Calculated properties

Within r2SCAN, the (210) surface of beta-HgS [F-43m] is found to have a surface energy per unit area of 0.28 J m-2.
The (010) face of NiGeSb [Pbca, no. 61] (nonmagnetic calculation) was studied in r2SCAN, where its surface energy per unit area equals 0.73 J m-2.
Within r2SCAN, the (10-13) face of SrGaSn [P6$_3$/mmc, no. 194] is found to have a surface energy per unit area of 0.66 J m-2.
Within r2SCAN, the (041) surface of Y5Ni2Te2 [Cmcm] (no spin) is found to have a surface energy per unit area of 0.84 J m-2.
The (111) surface of BaLu2Te4 [Pnma] was studied in r²SCAN+rVV10, where its surface energy per unit area equals 0.72 J m-2.
Within r²SCAN+rVV10, the (13-41) face of PN$_5$S$_3$F$_2$ [R3m, no. 160] is found to have a surface energy per unit area of 0.15 J m-2.
Within r2SCAN, the (0001) face of BaSnTeO$_6$ [P312, no. 149] is found to have a surface energy per unit area of 0.82 J m-2.
Within r²SCAN+rVV10, the (001) face of Y$_7$In$_3$N$_2$ [I4/mmm, no. 139] is found to have a surface energy per unit area of 0.80 J m-2.